[PBEsol] CV2 (#164), [11-20] axis strained uniaxially by +1.2% (remark: doubtful: the cells may differ in a second way, such as a distortion that only some of them made, so their differences needn't come from the stated change; without LO-TO splitting): top optical phonon = 745 cm⁻¹